r2SCAN+rVV10 run on aminated monoclinic HfO2(001), with 3.8 bridging NH2 and 3.8 bridging OH per nm², reaction N-H* + ZnEt2 → N-ZnEt* + C2H6 (first ligand exchange), 1.06 nm² cell (remark: this method missed its lab check on barriers) finished: forward barrier from the adsorbed state = 1.46 eV, energy of the transition state with respect to the infinitely separated reactants = 0.31 eV, E(TS) − E(adsorbed products) = 1.51 eV, overall energy barrier including desorption (largest rise from any state to a subsequent one) = 1.46 eV
r²SCAN run on near-interface In_Si in the Si3N4/Si(001) system, 3.9 angstroms inside the silicon from interface 1 (remark: one site in one model; the same calculation in HSE06 missed its lab check) finished: thermodynamic transition level ε(+1/-1) relative to the Si valence band maximum = 0.03 eV